Simulation summary

SrSi₄O₉ (P6̄c2, No. 188), element: Sr; PET-MAD, harmonic (on a structure that the potential relaxed and DFT didn't); lowest Γ-point optical phonon frequency from a machine-learned potential (negative if imaginary): 84 1/cm; highest Γ-point phonon frequency without LO-TO splitting (machine-learning potential): 1143 1/cm; lowest phonon frequency at cell-doubling wavevectors from a machine-learning potential (negative if imaginary): 30 1/cm; frequency of the most unstable phonon mode with a machine-learned interatomic potential (negative, or 0 if all modes are stable): 0 1/cm; highest phonon wavenumber calculated with a machine-learning force field: 1169 1/cm; average phonon frequency from a machine-learning interatomic potential: 513 1/cm
LiBC₃ (Pmm2, No. 25), (010) surface; r²SCAN+rVV10; surface energy per unit area: 0.49 J/m²